Simulation summary

## polar orthorhombic ZrO<sub>2</sub> (space group Pca2_1) with 3.12% of the cations replaced by La and 1.56% of the anions replaced by F, stress-free, one quasi-random Zr31LaO63F cell, uniform polarization reversal with oxygen crossing the cation planes, through Pbcm
HSE06 on r²SCAN+rVV10 geometries results
calculated band gap (at the transition state): 5.46 eV

## La,Al-codoped polar orthorhombic (Pca2_1) HfO<sub>2</sub> with La on 6.25% and Al on 6.25% of the cation sites and compensating vacancies on 3.12% of the O sites, stress-free, one quasi-random Hf28La2Al2O62 cell
HSE06 hybrid DFT results
remark: not checked against measurements; the polar phase is strongly distorted
calculated band gap (counting any defect levels): 5.37 eV

## GaN (wurtzite), (0001) film at +3% biaxial strain
HSE06 on r²SCAN+rVV10 geometries results
remark: this method missed its lab check
calculated band gap: 2.85 eV

## ZrO<sub>2</sub>:Sr (Pca2₁, 3.12% cation-site substitution, 1.56% of O sites vacant for charge balance), clamped to the polar phase's (111) plane at +3% biaxial strain, in its own lowest orientation, one quasi-random Zr31SrO63 cell
HSE06 on r²SCAN+rVV10 geometries results
remark: not checked against measurements
calculated band gap (counting any defect levels): 5.13 eV

## wz-Al<sub>0.67</sub>Sc<sub>0.33</sub>N:Mg,Ti with 8.33% Mg and 8.33% Ti as percentages of all cation sites, stress-free, one quasi-random Al24Sc16Ti4Mg4N48 cell, uniform polarization reversal through the layered hexagonal structure
HSE06 on r²SCAN+rVV10 geometries results
calculated band gap (at the transition state): 2.20 eV

## wz-GaN:Zn,Si with 8.33% Zn and 8.33% Si as percentages of all cation sites, stress-free, one quasi-random Ga40Zn4Si4N48 cell
r²SCAN+rVV10 results
remark: the same calculation in HSE06 missed its lab check
calculated band gap (counting any defect levels): 1.99 eV

## polar orthorhombic (Pca21) HfO2 with Sr on 3.12% of the cation sites and compensating vacancies on 1.56% of the O sites, stress-free, one quasi-random Hf31SrO63 cell
HSE06 hybrid DFT results
remark: not checked against measurements
calculated band gap (counting any defect levels): 5.31 eV

## wurtzite MgO with 6 Be for Mg in 16 formula units, one quasi-random cell, stress-free, space group P1
HSE06 on r²SCAN+rVV10 geometries results
remark: not checked against measurements; the wurtzite cell's phonons weren't tested
calculated band gap: 5.85 eV